| compound | space group | functional | result |
|---|---|---|---|
| LiCa$_2$Al | Fm-3m, cubic | DFT (r2SCAN) | average Bader volume per Li atom 4.8 Å3; average Bader volume per Ca atom 17.7 Å3; average Bader volume per Al atom 70.4 Å3 |
| Pb$_5$H$_2$Cl$_{12}$ | P-1, triclinic | r2SCAN+rVV10 | average Bader volume per Pb atom 24.1 Å3; average Bader volume per H atom 3.2 Å3; average Bader volume per Cl atom 30.6 Å3 |